Calculated properties

At the PBE+D3 level, a freestanding sheet of AgInI4 (space group P2/m) (1L) shows an ionization energy of 5.6 eV.

At the HSE06@PBE level, ordered AlP0.5Sb0.5 (space group R3m) shows a calculated smallest direct gap of 1.044 eV.

According to DFT-PBEsol, Sc2InGaO6 (space group R3) has a bulk modulus of 186 GPa.

At the HSE06+D3(BJ) level, a freestanding sheet of ordered In0.5Ga0.5Se (space group P3m1) (1L) (remark: doubtful) shows an electron affinity of 3.9 eV.

According to DFT-PBEsol, a neutral Sb vacancy (next to 4 In) in In2GaSb3 (space group P3m1) (24-atom cell, from the pure elements) has a formation energy of 2.0 eV.

At the SevenNet-l3i5+D3(BJ) (machine-learned potential) level, tin replacing indium (SnIn) (site 2 of 2) in In2ScGaO6 (space group R3) (1-in-8 replacement) shows a substitution energy of 0.5 eV.

According to PBE+D3(BJ), Cd substituting for Fe in Sr3Fe2O5Br2 (space group I4/mmm) (1 in 4) (remark: not the ground state; doubtful) has a density of states within about 0.4 eV of the Fermi level of 0.219 states/eV per atom and a spin polarisation near the Fermi level of -29.82 %.

At the DFT-PBE level, gallium antimonide-I (110) (12.8 Å thick film) shows an electron affinity of 3.9 eV. When it is measured, the electron affinity is 4.06 eV (single crystal, (110) face, photoelectric threshold minus gap).